Calculated properties

| Compound | Symmetry | Case | Theory | Result | experimental value |
|---|---|---|---|---|---|
| Sc2O3 | R-3 | - | rigid-ion Morse (force field) | E − E(C2/m) 12.51 meV atom⁻¹ | - |
| C3H3BrN2O3 | P21/m | +0.5% biaxial strain in the (100) plane | rVV10 | ΔE vs. the undeformed cell 0.063 meV atom⁻¹; average in-plane stress (tensile positive) 0.176 GPa | - |
| thortveitite-type indium disilicate | - | biaxially strained by -4.5% in the (010) plane | DD-RSH-CAM | calculated direct band gap 6.630 eV | - |
| WTiSi3C5 | P3m1 | - | HSE06 hybrid DFT | DOS within ~0.2 eV of EF 0.238 states/eV per atom | - |
| La₆LuSe₈ | #225 | - | DFT (PBEsol) | bulk modulus 66 GPa | - |
| wurtzite AlN | P63mc | +4.5% shear strain between [1-100] and [11-20] | MEAM (force field) | ΔE vs. the undeformed cell 3.597 meV atom⁻¹; shearing stress 2.327 GPa | - |
| Sc2Mn2CSi2 | C2/m | no spin | r2SCAN meta-GGA | calculated bandgap energy 0.00 eV | - |
| cubic Laves phase Co₂Y | #227 | - | PBEsol+SOC | magnetization M 0.56 μ_B/atom | Co2Y (amorphous): saturation moment per atom 1.07 μB (per Co atom, extrapolated to 0 K) |
| AlCo₂Sn₂ | #164 | - | r2SCAN meta-GGA | DOS within ~0.2 eV of EF 0.333 states/eV per atom | - |
| GaIn₂PtZr₄ | #99 | - | PET-MAD-S 1.6 (machine-learned potential) | volume 20.2 Å³ per atom | - |
| CdGa₄P₄Se | #160 | - | PET-OMAD-S (machine-learned potential) | bulk modulus 72 GPa | - |
| Mg₂Mn₂S₃Se | #8 | ε = +3% along [001], all other strain components zero | PBEsol+DMFT | largest paramagnetic-state d-shell local moment at long times 4.813 Bohr magnetons; max. instantaneous d moment 4.832 Bohr magnetons | - |